double perovskite Sr2MgUO6, strontium monovacancy by r2SCAN with HSE06 band edges → emission linewidth at 300 K for electron capture by the +1 charge state 0.77 eV
GeSi3O8 (P3_221, trigonal), native oxygen interstitial by r2SCAN with HSE06 band edges → emission FWHM at 300 K for hole capture in charge state -1 0.90 eV